{"formula": "Al(CH3)3I* → Al(CH3)2I* + CH3* on Mo(110)", "xc": "harmonic transition-state theory on r2SCAN+rVV10//rev-vdW-DF2", "remark": "the same calculation in rev-vdW-DF2 missed its lab check on barriers; an adsorbate has partly split; a pose with a barely broken bond is lower; a reactant or product has no intact minimum; further bonds break past the saddle", "log10 of the rate constant of the forward reaction in s⁻¹ at 200 °C": 8.1, "log10 of the rate constant of the forward reaction in s⁻¹ at 300 °C": 8.9, "log10 of the rate constant of the forward reaction in s⁻¹ at 400 °C": 9.4}
{"formula": "reaction Ti(CH3)F3* + H* → TiF3* + CH4* on Al-terminated γ-TiAl(110)", "xc": "harmonic transition-state theory on RPBE//rev-vdW-DF2", "remark": "a much lower path may exist", "lg(kf/s⁻¹) at 200 °C, site-normalised, unit coverages": 1.2, "lg(kf/s⁻¹) at 300 °C, site-normalised, unit coverages": 3.4, "lg(kf/s⁻¹) at 400 °C, site-normalised, unit coverages": 4.9}
{"formula": "surface reaction CF2O_ads → CFO_ads + F_ads on single-crystal Ir(111)", "xc": "harmonic transition-state theory on rev-vdW-DF2", "remark": "this method missed its lab check on barriers", "log10 of the rate constant of the forward reaction in s⁻¹ at 200 °C": 11.8, "log10 of the rate constant of the forward reaction in s⁻¹ at 300 °C": 12.0, "log10 of the rate constant of the forward reaction in s⁻¹ at 400 °C": 12.0, "log10 of the backward rate constant in site⁻¹ s⁻¹ at 300 °C and unit coverages": 6.0, "base-10 logarithm of the reactive sticking coefficient at 300 °C": -1.6}
{"formula": "surface reaction CHC_ads → CH_ads + C_ads at the Al-terminated (110) surface of Al3Ta", "xc": "harmonic transition-state theory on optB88-vdW//rev-vdW-DF2", "remark": "the same calculation in rev-vdW-DF2 missed its lab check on barriers; the saddle has no imaginary mode on a rigid slab", "log10 of the rate constant of the forward reaction in s⁻¹ at 200 °C": 2.0, "log10 of the rate constant of the forward reaction in s⁻¹ at 300 °C": 3.9, "log10 of the rate constant of the forward reaction in s⁻¹ at 400 °C": 5.2, "log10 of the backward rate constant in site⁻¹ s⁻¹ at 300 °C and unit coverages": 9.4}
{"formula": "reaction ring-C6* → chain-C6* on Si-terminated MnP-type RhSi(011) (axes b < a < c)", "case": "chain-C6: a chain of bare carbon atoms, ring-C6: a ring of bare carbon atoms", "xc": "harmonic transition-state theory on RPBE//rev-vdW-DF2", "log10 of the rate constant of the forward reaction in s⁻¹ at 200 °C": 7.0, "log10 of the rate constant of the forward reaction in s⁻¹ at 300 °C": 8.2, "log10 of the rate constant of the forward reaction in s⁻¹ at 400 °C": 9.0, "log10(k_−1/s⁻¹), reverse step, T = 300 °C": -3.2}
{"formula": "RuH2(PF3)4* → RuH2(PF3)3* + PF3* on CO/Ru(0001) (CO precoverage = 5.7 nm⁻²)", "case": "surface cell area 1.59 nm²", "xc": "harmonic transition-state theory on RPBE//rev-vdW-DF2", "remark": "it may split as it lands; further bonds break past the saddle; the reactant is unbound in this method, so this means little", "log10 of the rate constant of the forward reaction in s⁻¹ at 200 °C": 13.0, "log10 of the rate constant of the forward reaction in s⁻¹ at 300 °C": 12.9, "log10 of the rate constant of the forward reaction in s⁻¹ at 400 °C": 12.9}
{"formula": "dissociation of adsorbed AlClI3 into adsorbed AlClI2 and I on the Al/Ni-terminated NiAl(110) surface", "xc": "harmonic transition-state theory on rev-vdW-DF2", "remark": "this method missed its lab check on barriers; an adsorbate has partly split; the saddle has no imaginary mode on a rigid slab", "log10 of the rate constant of the forward reaction in s⁻¹ at 200 °C": 12.3, "log10 of the rate constant of the forward reaction in s⁻¹ at 300 °C": 12.3, "log10 of the rate constant of the forward reaction in s⁻¹ at 400 °C": 12.3}
{"formula": "the reaction I2* → 2 I* on Si-terminated TaSi2(10-12)", "xc": "harmonic transition-state theory on RPBE//rev-vdW-DF2", "remark": "the saddle is mainly another motion than the bond's breaking", "log10 of the rate constant of the forward reaction in s⁻¹ at 200 °C": 10.5, "log10 of the rate constant of the forward reaction in s⁻¹ at 300 °C": 10.8, "log10 of the rate constant of the forward reaction in s⁻¹ at 400 °C": 11.0, "base-10 logarithm of the reactive sticking coefficient at 300 °C": -2.4}
{"formula": "reaction SiH3N(CH3)2* → N(CH3)2* + SiH3* on Si/Ti-terminated C54-TiSi2(131) (axes a < b < c)", "xc": "harmonic transition-state theory on r2SCAN+rVV10//rev-vdW-DF2", "remark": "the same calculation in rev-vdW-DF2 missed its lab check on barriers", "log10 of the rate constant of the forward reaction in s⁻¹ at 200 °C": 11.5, "log10 of the rate constant of the forward reaction in s⁻¹ at 300 °C": 11.7, "log10 of the rate constant of the forward reaction in s⁻¹ at 400 °C": 11.9, "log10 of the backward rate constant in site⁻¹ s⁻¹ at 300 °C and unit coverages": 5.2, "base-10 logarithm of the reactive sticking coefficient at 300 °C": 0.0}
{"formula": "aluminum–ligand bond scission Al(N(CH3)2)Cl2* → AlCl2* + N(CH3)2* on Al/Co-terminated CoAl(110)", "xc": "harmonic transition-state theory on optB88-vdW//rev-vdW-DF2", "remark": "the same calculation in rev-vdW-DF2 missed its lab check on barriers", "log10 of the rate constant of the forward reaction in s⁻¹ at 200 °C": 6.9, "log10 of the rate constant of the forward reaction in s⁻¹ at 300 °C": 7.9, "log10 of the rate constant of the forward reaction in s⁻¹ at 400 °C": 8.6, "log10 of the backward rate constant in site⁻¹ s⁻¹ at 300 °C and unit coverages": 10.2, "base-10 logarithm of the reactive sticking coefficient at 300 °C": 0.0}
{"formula": "reaction Ru(tmm)(CO)3* → Ru(tmm)(CO)2* + CO* on Ru/Si-terminated CsCl-type RuSi(110)", "case": "tmm: trimethylenemethane", "xc": "harmonic transition-state theory on r2SCAN+rVV10//rev-vdW-DF2", "remark": "the same calculation in rev-vdW-DF2 missed its lab check on barriers; the saddle is mainly another motion than the bond's breaking", "log10 of the rate constant of the forward reaction in s⁻¹ at 200 °C": 3.3, "log10 of the rate constant of the forward reaction in s⁻¹ at 300 °C": 4.7, "log10 of the rate constant of the forward reaction in s⁻¹ at 400 °C": 5.7, "log10 of the backward rate constant in site⁻¹ s⁻¹ at 300 °C and unit coverages": -15.6, "base-10 logarithm of the reactive sticking coefficient at 300 °C": -6.8}
{"formula": "the reaction BCl2* → BCl* + Cl* on Ni(111)", "xc": "harmonic transition-state theory on optB88-vdW//rev-vdW-DF2", "remark": "the same calculation in rev-vdW-DF2 missed its lab check on barriers", "log10 of the rate constant of the forward reaction in s⁻¹ at 200 °C": 11.1, "log10 of the rate constant of the forward reaction in s⁻¹ at 300 °C": 11.3, "log10 of the rate constant of the forward reaction in s⁻¹ at 400 °C": 11.5, "log10 of the backward rate constant in site⁻¹ s⁻¹ at 300 °C and unit coverages": 3.9}
{"formula": "the reaction Al(Me-amd)(CH3)2* → Al(CH3)2* + Me-amd* on Cu(111)", "case": "Me-amd: N,N'-dimethylacetamidinate", "xc": "harmonic transition-state theory on rev-vdW-DF2", "remark": "this method missed its lab check on barriers", "log10 of the rate constant of the forward reaction in s⁻¹ at 200 °C": 8.8, "log10 of the rate constant of the forward reaction in s⁻¹ at 300 °C": 9.7, "log10 of the rate constant of the forward reaction in s⁻¹ at 400 °C": 10.4, "log10 of the backward rate constant in site⁻¹ s⁻¹ at 300 °C and unit coverages": 11.8, "base-10 logarithm of the reactive sticking coefficient at 300 °C": -2.9}
{"formula": "H loss from adsorbed Mo(NH2) to give Mo(NH)* and H* on β-Mo2N(001) with Mo/N termination", "xc": "harmonic transition-state theory on rev-vdW-DF2", "remark": "this method missed its lab check on barriers", "log10 of the rate constant of the forward reaction in s⁻¹ at 200 °C": 1.9, "log10 of the rate constant of the forward reaction in s⁻¹ at 300 °C": 4.0, "log10 of the rate constant of the forward reaction in s⁻¹ at 400 °C": 5.4}
{"formula": "dissociation of adsorbed Al(CH3)2BrCl into adsorbed Al(CH3)2Cl and Br on the Al/Sc-terminated Al3Sc(111) surface", "xc": "harmonic transition-state theory on RPBE//rev-vdW-DF2", "log10 of the rate constant of the forward reaction in s⁻¹ at 200 °C": 10.8, "log10 of the rate constant of the forward reaction in s⁻¹ at 300 °C": 11.1, "log10 of the rate constant of the forward reaction in s⁻¹ at 400 °C": 11.3, "log10 of the backward rate constant in site⁻¹ s⁻¹ at 300 °C and unit coverages": 8.6}
{"formula": "Langmuir–Hinshelwood step Rh(CH2CHCH2)3* + O* → Rh(CH2CHCH2)2* + CH2CHCH2O* on the (111) surface of Rh precovered with 10.2 O per nm²", "case": "surface cell area 1.57 nm²", "xc": "harmonic transition-state theory on r2SCAN+rVV10//rev-vdW-DF2", "remark": "the same calculation in rev-vdW-DF2 missed its lab check on clean surfaces' barriers; only an estimate, as no saddle converged; the slab's lower magnetic state isn't used; may be too fast, as any rise to the separated fragments isn't counted", "lg(kf/s⁻¹) at 200 °C, site-normalised, unit coverages": 0.7, "lg(kf/s⁻¹) at 300 °C, site-normalised, unit coverages": 2.9, "lg(kf/s⁻¹) at 400 °C, site-normalised, unit coverages": 4.5}
{"formula": "the reaction Ta(CH3O)3* → Ta(CH3O)2* + CH3O* on N-terminated ε-TaN(10-11)", "xc": "harmonic transition-state theory on r2SCAN+rVV10//rev-vdW-DF2", "remark": "the same calculation in rev-vdW-DF2 missed its lab check on barriers", "log10 of the rate constant of the forward reaction in s⁻¹ at 200 °C": 7.3, "log10 of the rate constant of the forward reaction in s⁻¹ at 300 °C": 8.3, "log10 of the rate constant of the forward reaction in s⁻¹ at 400 °C": 9.0, "log10 of the backward rate constant in site⁻¹ s⁻¹ at 300 °C and unit coverages": 3.7}
{"formula": "the reaction PO* → O* + P* on Si-terminated Mo3Si(110)", "xc": "harmonic transition-state theory on optB88-vdW//rev-vdW-DF2", "remark": "the same calculation in rev-vdW-DF2 missed its lab check on barriers; the saddle has no imaginary mode on a rigid slab", "log10 of the rate constant of the forward reaction in s⁻¹ at 200 °C": 11.1, "log10 of the rate constant of the forward reaction in s⁻¹ at 300 °C": 11.4, "log10 of the rate constant of the forward reaction in s⁻¹ at 400 °C": 11.7, "log10 of the backward rate constant in site⁻¹ s⁻¹ at 300 °C and unit coverages": 4.5}
{"formula": "elementary step PH2* + * → PH* + H* on CoSi2(111) with Si termination", "xc": "harmonic transition-state theory on optB88-vdW//rev-vdW-DF2", "remark": "the same calculation in rev-vdW-DF2 missed its lab check on barriers; the barrier may be too low, as DFT didn't follow the whole path", "log10 of the rate constant of the forward reaction in s⁻¹ at 200 °C": 8.5, "log10 of the rate constant of the forward reaction in s⁻¹ at 300 °C": 9.3, "log10 of the rate constant of the forward reaction in s⁻¹ at 400 °C": 9.9, "log10 of the backward rate constant in site⁻¹ s⁻¹ at 300 °C and unit coverages": 7.2}
{"formula": "the reaction CH3CHCHC* → CH2CHCHC* + H* on W(110)", "xc": "harmonic transition-state theory on RPBE//rev-vdW-DF2", "log10 of the rate constant of the forward reaction in s⁻¹ at 200 °C": 8.3, "log10 of the rate constant of the forward reaction in s⁻¹ at 300 °C": 9.1, "log10 of the rate constant of the forward reaction in s⁻¹ at 400 °C": 9.7, "log10 of the backward rate constant in site⁻¹ s⁻¹ at 300 °C and unit coverages": 3.5}
{"formula": "reaction Si2* → 2 Si* on Si-terminated tetragonal MoSi2(112)", "xc": "harmonic transition-state theory on r2SCAN+rVV10//rev-vdW-DF2", "remark": "the same calculation in rev-vdW-DF2 missed its lab check on barriers; the surface itself rearranges; the saddle has no imaginary mode on a rigid slab", "log10 of the rate constant of the forward reaction in s⁻¹ at 200 °C": 9.6, "log10 of the rate constant of the forward reaction in s⁻¹ at 300 °C": 10.2, "log10 of the rate constant of the forward reaction in s⁻¹ at 400 °C": 10.6}
{"formula": "surface reaction CH3CH2CH2CH2_ads → CH3CH2CH2CH_ads + H_ads on single-crystal Co(0001)", "xc": "harmonic transition-state theory on r2SCAN+rVV10//rev-vdW-DF2", "remark": "the same calculation in rev-vdW-DF2 missed its lab check on barriers", "log10 of the rate constant of the forward reaction in s⁻¹ at 200 °C": 5.8, "log10 of the rate constant of the forward reaction in s⁻¹ at 300 °C": 7.1, "log10 of the rate constant of the forward reaction in s⁻¹ at 400 °C": 8.1, "log10 of the backward rate constant in site⁻¹ s⁻¹ at 300 °C and unit coverages": 8.0}